We ran MACE-MPA-0 (machine-learned potential) on hexagonal Ti4AlC2S [No. 187] (remark: without LO-TO splitting) and found that its maximum zone-center phonon frequency (no LO-TO splitting) is 526 cm-1.
When tetragonal IrNiCuAl3 [No. 99] is calculated with DFT (r2SCAN), the lattice constant a is 2.948 angstrom, the length of lattice vector c is 8.759 angstrom, the calculated density is 8.624 g/cm³, the avg. NN distance rNN is 2.528 angstrom and the average distance between Ni and its 8 nearest neighbours is 2.494 angstrom.
We ran hybrid DFT (HSE06) on trigonal Al3P2As [No. 156] and found that its theoretical bandgap energy is 2.04 eV.
When triclinic Ca3MgAs2N6 [No. 1] is calculated with DFT (PBEsol) (remark: doubtful), the direction-averaged hole mass mh (harmonic mean) is 3.233 m0.
When tetragonal TaGaAl2 [No. 139] is calculated with DFT (LDA), the near-Fermi-level density of states (DOS, window half-width ≈ 0.2 eV) is 0.137 states/eV per atom.
We ran DFT (r2SCAN) on cubic Cu6Si2N [No. 225] and found that its calculated density is 7.061 g/cm³, its avg. NN distance rNN is 2.129 angstrom, its lattice constant a is 7.517 angstrom and its average distance from the Cu site to its first coordination shell is 1.977 angstrom.
When trigonal CoBi2O6 [No. 162] (+2.4% uniaxial strain along [0001], other dimensions held) is calculated with hybrid DFT (HSE06), the largest local magnetic moment (spin contribution) is 2.768 Bohr magnetons.
We ran LDA (VWN) on orthorhombic TaW3Nb2 [No. 35] and found that its theoretical bandgap energy is 0.00 eV.
When pyrite-type GeN2 (+1.5% biaxial strain in the (001) plane, other dimensions held) is calculated with DFT (r2SCAN), the static relative permittivity is 16.0.
When orthorhombic WCo [No. 51] (+0.75% biaxial strain in the (001) plane) is calculated with DFT (r2SCAN), the first-shell W bond distance (max.) is 2.738 angstrom and the lattice strain perpendicular to the (001) planes is -0.561 %.
When unstrained Mn3Ge (D0_22, I4/mmm) is measured, the saturation moment per atom is 0.23 μB (298 K, composition Mn3.4Ge). When D019 Mn3Ge (+1.6% biaxial strain in the (0001) plane) is calculated with LDA+SOC, the magnetic moment is 1.98 μB per atom.
When tetragonal Ti2NbSi2 [No. 127] (-1.5% uniaxial strain along [110]) is calculated with DFT (PBEsol), the near-Fermi-level density of states (DOS, window half-width ≈ 0.2 eV) is 0.466 states/eV per atom, the total energy per atom referenced to zero strain is 3.149 meV/atom and the uniaxial stress (tension positive) is -4.411 GPa.
When Al6PAs5 [C222] is calculated with GFN1-xTB (tight binding), the volume per atom is 21.6 Å3/atom.
When monoclinic Ca2ZnCdSi2 [No. 12] is calculated with vdW-DF-C09, the near-Fermi-level density of states (DOS, window half-width ≈ 0.4 eV) is 0.247 states/eV per atom.
We ran DFT (r2SCAN) on Mn4STe3 [R3m] (on the lattice of Zn4STe3) and found that its theoretical bandgap energy is 0.00 eV.
We ran AM05 on tetragonal Ti2PtIn [No. 123] and found that its near-Fermi-level density of states (DOS, window half-width ≈ 0.2 eV) is 1.115 states/eV per atom and its ⟨vF⟩ is 3.420 10⁵ m/s.
We ran PBEsol+D3(BJ) on InSbO3 [Pna21] and found that its direction-averaged hole mass mh (harmonic mean) is 1.467 m0.
We ran r2SCAN+D3(BJ) on monoclinic MgZnPb2Br8 [No. 12] (-3% uniaxial strain along [010]) and found that its lattice constant a is 12.63 angstrom, its b lattice parameter is 7.745 angstrom, its length of lattice vector c is 9.440 angstrom, its calculated density is 5.262 g/cm³, its avg. NN distance rNN is 2.720 angstrom and its shortest Mg nearest-neighbour distance is 2.689 angstrom.
We ran DFT (r2SCAN) on Mg3Ir2RhSi3 [P-62m] and found that its volume per atom is 14.7 Å3/atom.
We ran DFT (PBEsol) on trigonal LiTlMoF6 [No. 149] and found that its C13 is 19.65 GPa, its C33 is 38.74 GPa, its C44 is 12.25 GPa, its largest local magnetic moment (spin contribution) is 1.237 Bohr magnetons, its Poisson's ratio (Voigt–Reuss–Hill average) is 0.370 and its speed of sound (longitudinal, polycrystalline) is 2.851 km/s.
We ran hybrid DFT (HSE06) on tetragonal Mg4SSe2Te [No. 115] (+0.8% uniaxial strain along [110]) and found that its theoretical Eg^dir is 3.024 eV.
We ran PET-OMAD-S (machine-learned potential) on A15 Cr3Pt and found that its bulk modulus B0 is 261 GPa.
We ran DFT (LDA) on NbRuNiAl [P4mm] and found that its near-Fermi-level density of states (DOS, window half-width ≈ 0.2 eV) is 0.882 states/eV per atom and its ⟨vF⟩ is 3.242 10⁵ m/s.
We ran PBEsol+D3(BJ) on orthorhombic SrAuAs [No. 63] and found that its theoretical bandgap energy is 0.00 eV.